Calculated properties

## stishovite (silica), (001)-oriented surface, t$_{film}$ = 12.1 Å
PBE+D3(BJ) results
electron affinity: 4.29 eV
lab value: SiO2 (amorphous): electron affinity = 0.9 eV (298 K)